{"compound": "Ni6Ga2N", "space_group": "Fm-3m", "method": "LAK", "electronic DOS in a window of about ±0.4 eV centered on the Fermi energy [states/eV per atom]": 0.576}
{"compound": "Y2SiS", "space_group": "I41/amd", "method": "N12-SX", "electronic DOS in a window of about ±0.4 eV centered on the Fermi energy [states/eV per atom]": 0.161}
{"compound": "LaAu4AgGa2", "space_group": "R-3m", "system": "Pd substituting for Ag, 1 in 4", "method": "HSE06 hybrid DFT", "electronic DOS in a window of about ±0.4 eV centered on the Fermi energy [states/eV per atom]": 0.313}
{"compound": "Pd6BiO8", "space_group": "Fm-3m", "system": "neutral Pd vacancy, 30-atom cell", "method": "HSE06 hybrid DFT", "electronic DOS in a window of about ±0.4 eV centered on the Fermi energy [states/eV per atom]": 0.018}
{"compound": "Mg2La3Al7 intermetallic", "space_group": "R-3m", "method": "MS-B86bl", "electronic DOS in a window of about ±0.4 eV centered on the Fermi energy [states/eV per atom]": 0.419}
{"compound": "hafnium tungsten silicide HfWSi", "space_group": "Pnma", "system": "substitutional Co impurity at the Si site (Co(Si)), substituted fraction x = 1/8", "method": "HSE06 hybrid DFT", "electronic DOS in a window of about ±0.4 eV centered on the Fermi energy [states/eV per atom]": 0.305}
{"compound": "Au7Cu2 intermetallic", "space_group": "P-62m", "system": "substitutional Hg impurity at the Au site (Hg(Au)) (12-fold site), substituted fraction x = 1/21", "method": "HSE06 hybrid DFT", "electronic DOS in a window of about ±0.4 eV centered on the Fermi energy [states/eV per atom]": 0.242}
{"compound": "cesium rubidium fluoride Cs3RbF8", "space_group": "Immm", "method": "DFT (PBEsol)", "electronic DOS in a window of about ±0.4 eV centered on the Fermi energy [states/eV per atom]": 0.537, "VRH shear modulus G [GPa]": 13.81, "VRH-averaged elastic modulus E [GPa]": 34.33, "CsF2–RbF2 mixing energy (I4/mmm endmembers as reference) [meV/atom]": 2.766, "VRH Poisson's ratio": 0.243, "isotropic aggregate VP [km s⁻¹]": 3.033}
{"compound": "strontium magnesium zinc germanide SrMg2Zn2Ge2", "space_group": "R-3m", "method": "r2SCAN meta-GGA", "electronic DOS in a window of about ±0.4 eV centered on the Fermi energy [states/eV per atom]": 0.199}
{"compound": "Ti3Cr3Si2", "space_group": "R32", "method": "revTPSS", "electronic DOS in a window of about ±0.4 eV centered on the Fermi energy [states/eV per atom]": 1.161}
{"compound": "strontium aluminum silicide Sr3Al2Si2", "space_group": "C2/m", "method": "r2SCAN meta-GGA", "electronic DOS in a window of about ±0.4 eV centered on the Fermi energy [states/eV per atom]": 0.288}
{"compound": "terbium iridium boride TbIr3B2", "space_group": "P6/mmm", "system": "substitutional S impurity at the B site (S(B)), substituted fraction x = 1/12", "method": "DFT (PBEsol)", "electronic DOS in a window of about ±0.4 eV centered on the Fermi energy [states/eV per atom]": 1.251, "near-EF spin polarization [%]": -72.92, "cell spin magnetic moment [μB]": 35.94, "max. atomic spin moment ms [μB]": 5.901}